## two-layer CdI2 slab with parallel orientation and AbC-AbC stacking order, stacking listed bottom to top, anions in uppercase
rev-vdW-DF2 with spin-orbit coupling results
remark: not checked against measurements
Γ-point valence band edge referenced to the upper vacuum level: -6.058 eV
fraction of the VBM probability density in layer 1 from the bottom: 50 %
fraction of the VBM probability density in layer 2 from the bottom: 50 %
EC(M) − E_vac,top: -4.125 eV
CBM weight on layer 1 from the bottom: 50 %
CBM weight on layer 2 from the bottom: 50 %

## bilayer of GaSe-type GaInS2 (S-In-Ga-S from the bottom) on HfSe2 in AbC BaaB stacking, stacking order: bottom → top, anions: uppercase, in-plane lattices: strained to match
rev-vdW-DF2 results
remark: not checked against measurements
valence band edge Ev relative to the vacuum above the top surface: -5.418 eV
E_CBM w.r.t. the vacuum above the top surface: -4.939 eV

## a bilayer of SnSSe (Se-Sn-S from the bottom) on ZrS2 in AbC BcA stacking, sites lettered from the bottom, anions in capitals, strained to a common lattice
optB86b-vdW results
remark: not checked against measurements
valence band edge Ev relative to the vacuum above the top surface: -6.308 eV
E_CBM w.r.t. the vacuum above the top surface: -5.825 eV

## 2-QL In2S3 film (α-In2Se3 prototype) with AcBbA–BcCaB stacking and a tetrahedral–tetrahedral interface, under a normal load of 1 GPa, stacking sequence read from the bottom, uppercase = anion
rev-vdW-DF2 results
remark: not checked against measurements; a layer's own planes slip at some shifts, so it may keep its form only by symmetry
valence band edge Ev relative to the vacuum above the top surface: -7.192 eV
E_CBM w.r.t. the vacuum above the top surface: -6.294 eV

## a bilayer of GaSe-type GaInSe2 (Se-Ga-In-Se from the bottom) in AbbA CaaC stacking, sites lettered from the bottom, anions in capitals
r²SCAN+rVV10 results
remark: not checked against measurements
valence band maximum with respect to the top-side vacuum level, at 0.18 of the Γ→K distance: -6.086 eV
fraction of the VBM probability density in layer 1 from the bottom: 34 %
fraction of the VBM probability density in layer 2 from the bottom: 66 %
Γ-valley conduction band edge Ec relative to the vacuum level on the upper side: -4.611 eV
CBM weight on layer 1 from the bottom: 70 %
CBM weight on layer 2 from the bottom: 30 %

## α-In2Se3-type Al2SSe2 QL, atomic order S-Al-Se-Al-Se (bottom first), reversed form (fourfold metal above) on the polar form's lattice, polar form being the one with its fourfold metal below
DFT-PBEsol results
remark: not checked against measurements
valence band edge Ev relative to the vacuum above the top surface: -4.787 eV
E_CBM w.r.t. the vacuum above the top surface: -3.051 eV

## bilayer CaCl2 with CdI2-type layers stacked antiparallel in AbC AcB order, stacking listed bottom to top, anions in uppercase
optB86b-vdW results
remark: not checked against measurements
valence band edge Ev relative to the vacuum above the top surface: -8.177 eV
E_CBM w.r.t. the vacuum above the top surface: -2.688 eV

## monolayer GaInSSe2 in the α-In2Se3 structure (bottom to top: Se-Ga-S-In-Se), relaxed starting from the polar arrangement, bottom metal 4-fold, top metal 6-fold coordinated
DFT (r2SCAN) results
remark: not checked against measurements
valence band edge Ev relative to the vacuum above the top surface: -6.503 eV
E_CBM w.r.t. the vacuum above the top surface: -5.620 eV

## AP-stacked heterobilayer of GaSe-structured AlS over PtS2 with the AbC AccA stacking sequence, stacking order: bottom → top, anions: uppercase, in-plane lattices: strained to match
rev-vdW-DF2 results
remark: not checked against measurements
valence band edge Ev relative to the vacuum above the top surface: -6.018 eV
E_CBM w.r.t. the vacuum above the top surface: -4.533 eV

## an α-In2Se3-type monolayer of GaInS3 (S-Ga-S-In-S from the bottom), the polar form is the one with its fourfold metal below, in the reversed form with its fourfold metal above, on the polar form's lattice
DFT (LDA) results
remark: not checked against measurements
valence band edge Ev relative to the vacuum above the top surface: -5.831 eV
E_CBM w.r.t. the vacuum above the top surface: -4.262 eV

## 4-layer GaS with AbbA CaaC BccB CbbC stacking, stacking listed bottom to top, anions in uppercase
optB86b-vdW results
remark: not checked against measurements
valence band edge Ev relative to the vacuum above the top surface: -5.889 eV
E_CBM w.r.t. the vacuum above the top surface: -4.089 eV

## a bilayer of ZrSSe (S-Zr-Se from the bottom) on SnSe2 in AbC BaC stacking, sites lettered from the bottom, anions in capitals, strained to a common lattice
HSE06 on r²SCAN+rVV10 geometries results
remark: not checked against measurements
VBM with respect to the top-side vacuum level (at 0.24 of the way from Γ to M): -6.518 eV
fraction of the VBM probability density in layer 1 from the bottom: 99 %
fraction of the VBM probability density in layer 2 from the bottom: 1 %
EC(M) − E_vac,top: -5.104 eV
CBM weight on layer 1 from the bottom: 95 %
CBM weight on layer 2 from the bottom: 5 %

## bilayer of GaSe-type GaInS2 (S-In-Ga-S from the bottom) on GaSe in AbbA BaaB stacking, stacking order: bottom → top, anions: uppercase, in-plane lattices: strained to match
r²SCAN+rVV10 results
remark: not checked against measurements
valence band maximum with respect to the top-side vacuum level, at 0.17 of the Γ→K distance: -5.641 eV
fraction of the VBM probability density in layer 1 from the bottom: 84 %
fraction of the VBM probability density in layer 2 from the bottom: 16 %
Γ-valley conduction band edge Ec relative to the vacuum level on the upper side: -4.076 eV
CBM weight on layer 1 from the bottom: 6 %
CBM weight on layer 2 from the bottom: 94 %

## bilayer of CdI2-type ZnBr2 on SnSe2 in parallel AbC AbC stacking (sites lettered from the bottom), stacking order: bottom → top, anions: uppercase, in-plane lattices: strained to match
r²SCAN+rVV10 results
remark: not checked against measurements
VBM with respect to the top-side vacuum level (at 0.24 of the way from Γ to M): -6.151 eV
fraction of the VBM probability density in layer 1 from the bottom: 100 %
fraction of the VBM probability density in layer 2 from the bottom: 0.00 %
EC(M) − E_vac,top: -5.075 eV
CBM weight on layer 1 from the bottom: 98 %
CBM weight on layer 2 from the bottom: 2 %

## SnS-type Pb2SSe monolayer, PbS side up and PbSe side down, geometry optimization started from a polar phase
DFT (LDA) results
remark: not checked against measurements; it has no polar well
valence band edge Ev relative to the vacuum above the top surface: -4.447 eV
E_CBM w.r.t. the vacuum above the top surface: -3.268 eV

## monolayer WS2 on a polar monolayer of α-In2Se3, √7×√7 on 2×2 cells, rotated by 19°, the polar layer strained to fit, the polar layer's dipole away from WS2, which lies on its sixfold side
rev-vdW-DF2 results
remark: not checked against measurements
valence band edge Ev relative to the vacuum above the top surface: -5.938 eV
E_CBM w.r.t. the vacuum above the top surface: -5.671 eV

## 6-layer WSe2 multilayer stacked AbA BcB CaC AbA CaC BcB from the bottom up, stacking listed bottom to top, anions in uppercase
HSE06 on r²SCAN+rVV10 geometries results
remark: not checked against measurements
Γ-point valence band edge referenced to the upper vacuum level: -5.171 eV
fraction of the VBM probability density in layer 1 from the bottom: 1 %
fraction of the VBM probability density in layer 2 from the bottom: 8 %
fraction of the VBM probability density in layer 3 from the bottom: 27 %
fraction of the VBM probability density in layer 4 from the bottom: 40 %
fraction of the VBM probability density in layer 5 from the bottom: 21 %

## single GaSe-type AlSe layer on a single ZrS2 layer in antiparallel orientation and AbC BaaB registry, stacking order: bottom → top, anions: uppercase, in-plane lattices: strained to match
r²SCAN+rVV10 results
remark: not checked against measurements
valence band maximum with respect to the top-side vacuum level, at 0.28 of the Γ→K distance: -6.058 eV
fraction of the VBM probability density in layer 1 from the bottom: 8 %
fraction of the VBM probability density in layer 2 from the bottom: 92 %
EC(M) − E_vac,top: -5.213 eV
CBM weight on layer 1 from the bottom: 100 %
CBM weight on layer 2 from the bottom: 0.00 %

## bilayer of α-In2Se3-type Al2Te3 (fourfold side down) in AbBcA CaAbC stacking, stacking listed bottom to top, anions in uppercase
rev-vdW-DF2 with spin-orbit coupling results
remark: not checked against measurements; rough, as the gap is nearly or fully closed
Γ-point valence band edge referenced to the upper vacuum level: -5.641 eV
fraction of the VBM probability density in layer 1 from the bottom: 0.00 %
fraction of the VBM probability density in layer 2 from the bottom: 100 %
conduction band minimum (CBM) relative to the top-side vacuum level, at 0.91 of the way from Γ to M: -5.636 eV
CBM weight on layer 1 from the bottom: 96 %
CBM weight on layer 2 from the bottom: 4 %

## a bilayer of HfSSe (S-Hf-Se from the bottom) on HfSe2 in AbC BaC stacking, sites lettered from the bottom, anions in capitals, strained to a common lattice
rev-vdW-DF2 results
remark: not checked against measurements
valence band edge Ev relative to the vacuum above the top surface: -5.642 eV
E_CBM w.r.t. the vacuum above the top surface: -5.259 eV

## bilayer of WSiGeN4 (N-Ge-N-W-N-Si-N from the bottom) on WSi2N4 in AbBcBbA BaAcAaB stacking, stacking order: bottom → top, anions: uppercase, in-plane lattices: strained to match
DFT (LDA) results
remark: not checked against measurements
valence band edge Ev relative to the vacuum above the top surface: -4.623 eV
E_CBM w.r.t. the vacuum above the top surface: -3.409 eV

## bilayer of GaSe-type Ga2SSe (Se-Ga-Ga-S from the bottom) on HfS2 in AbC BaaB stacking, stacking order: bottom → top, anions: uppercase, in-plane lattices: strained to match
HSE06 on r²SCAN+rVV10 geometries results
remark: not checked against measurements
valence band maximum with respect to the top-side vacuum level, at 0.21 of the Γ→K distance: -6.610 eV
fraction of the VBM probability density in layer 1 from the bottom: 8 %
fraction of the VBM probability density in layer 2 from the bottom: 92 %
EC(M) − E_vac,top: -5.155 eV
CBM weight on layer 1 from the bottom: 100 %
CBM weight on layer 2 from the bottom: 0.00 %

## 6-layer stack of BN in Ab Bc Ca Bc Ca Bc stacking, stacking listed bottom to top, anions in uppercase
HSE06 on r²SCAN+rVV10 geometries results
remark: not checked against measurements
VB edge position at K relative to E_vac on the upper side: -6.507 eV
fraction of the VBM probability density in layer 1 from the bottom: 100 %
fraction of the VBM probability density in layer 2 from the bottom: 0.00 %
fraction of the VBM probability density in layer 3 from the bottom: 0.00 %
fraction of the VBM probability density in layer 4 from the bottom: 0.00 %
fraction of the VBM probability density in layer 5 from the bottom: 0.00 %

## monolayer boron phosphide on a polar monolayer of α-In2Se3-type Ga2S3, 2×2 on √3×√3 cells, rotated by 30°, the polar layer strained to fit, the polar layer's dipole towards boron phosphide, which lies on its fourfold side
r²SCAN+rVV10 results
remark: not checked against measurements
valence band top relative to E_vac on the upper side, at the folded-zone K point of the supercell: -5.317 eV
fraction of the VBM probability density in layer 1 from the bottom: 2 %
fraction of the VBM probability density in layer 2 from the bottom: 98 %
conduction band minimum relative to the vacuum above (at K in the supercell's folded zone): -4.240 eV
CBM weight on layer 1 from the bottom: 2 %
CBM weight on layer 2 from the bottom: 98 %

## a bilayer of ZrSSe (S-Zr-Se from the bottom) on ZrSe2 in AbC BcA stacking, sites lettered from the bottom, anions in capitals, strained to a common lattice
HSE06 on r²SCAN+rVV10 geometries results
remark: not checked against measurements
Γ-point valence band edge referenced to the upper vacuum level: -6.212 eV
fraction of the VBM probability density in layer 1 from the bottom: 99 %
fraction of the VBM probability density in layer 2 from the bottom: 1 %
EC(M) − E_vac,top: -5.211 eV
CBM weight on layer 1 from the bottom: 72 %
CBM weight on layer 2 from the bottom: 28 %

## SnS-type Pb2STe monolayer, PbS side up and PbTe side down, geometry optimization started from a polar phase
r²SCAN+rVV10 results
remark: not checked against measurements; another form is lower than the polar one
valence band maximum relative to the vacuum above (at X): -4.268 eV
conduction band minimum relative to the vacuum above (at 0.11 of the way from X to S): -2.974 eV

## an antiparallel bilayer of MgBr2 on ZrSe2 in AbC AcB stacking, sites lettered from the bottom, anions in capitals, strained to a common lattice
HSE06 on r²SCAN+rVV10 geometries results
remark: not checked against measurements
Γ-point valence band edge referenced to the upper vacuum level: -6.132 eV
fraction of the VBM probability density in layer 1 from the bottom: 100 %
fraction of the VBM probability density in layer 2 from the bottom: 0.00 %
EC(M) − E_vac,top: -4.896 eV
CBM weight on layer 1 from the bottom: 100 %
CBM weight on layer 2 from the bottom: 0.00 %

## bilayer of GaSe-type Ga2SSe (Se-Ga-Ga-S from the bottom) on GaSe in AbbA CaaC stacking, stacking order: bottom → top, anions: uppercase, in-plane lattices: strained to match
r²SCAN+rVV10 results
remark: not checked against measurements
valence band maximum with respect to the top-side vacuum level, at 0.17 of the Γ→K distance: -6.006 eV
fraction of the VBM probability density in layer 1 from the bottom: 49 %
fraction of the VBM probability density in layer 2 from the bottom: 51 %
Γ-valley conduction band edge Ec relative to the vacuum level on the upper side: -3.879 eV
CBM weight on layer 1 from the bottom: 21 %
CBM weight on layer 2 from the bottom: 79 %

## AbC AcB-stacked SnSSe on SnS2, with SnSSe ordered S-Sn-Se from the bottom, stacking order: bottom → top, anions: uppercase, in-plane lattices: strained to match
optB86b-vdW results
remark: not checked against measurements
valence band edge Ev relative to the vacuum above the top surface: -5.995 eV
E_CBM w.r.t. the vacuum above the top surface: -5.282 eV

## bilayer of GaSe-type GaInS2 (S-Ga-In-S from the bottom) on ZrS2 in AbC BaaB stacking, stacking order: bottom → top, anions: uppercase, in-plane lattices: strained to match
rev-vdW-DF2 results
remark: not checked against measurements
valence band edge Ev relative to the vacuum above the top surface: -6.704 eV
E_CBM w.r.t. the vacuum above the top surface: -5.856 eV

## AbC AcB-stacked antiparallel bilayer CdCl2, stacking listed bottom to top, anions in uppercase
r²SCAN+rVV10 results
remark: not checked against measurements
Γ-point valence band edge referenced to the upper vacuum level: -8.333 eV
fraction of the VBM probability density in layer 1 from the bottom: 39 %
fraction of the VBM probability density in layer 2 from the bottom: 61 %
Γ-valley conduction band edge Ec relative to the vacuum level on the upper side: -3.885 eV
CBM weight on layer 1 from the bottom: 52 %
CBM weight on layer 2 from the bottom: 48 %

## a bilayer of GaSe-type Ga2SeTe (Te-Ga-Ga-Se from the bottom) on ZrSe2 in AbC AbbA stacking, sites lettered from the bottom, anions in capitals, strained to a common lattice
rev-vdW-DF2 with spin-orbit coupling results
remark: not checked against measurements; rough, as the gap is nearly or fully closed
Γ-point valence band edge referenced to the upper vacuum level: -5.009 eV
fraction of the VBM probability density in layer 1 from the bottom: 1 %
fraction of the VBM probability density in layer 2 from the bottom: 99 %
EC(M) − E_vac,top: -5.297 eV
CBM weight on layer 1 from the bottom: 98 %
CBM weight on layer 2 from the bottom: 2 %